First-principles data

| crystal | case | method | remark | separation of cation layers 1 and 2 (layer 1 at the face with positive polarization charge) [angstrom] | separation of cation layers 2 and 3 (layer 1 at the face with positive polarization charge) [angstrom] |
|---|---|---|---|---|---|
| a free-standing (111) film of 3 cation layers cut from polar orthorhombic (Pca21) Hf0.5Zr0.5O2 | polar axis c, Hf and Zr in alternate planes, with 1 × (F⁻ added on the positive face and O replaced by F on the negative face) per 45 Å² cell | r²SCAN+rVV10 | not checked against measurements | 2.959 | 2.935 |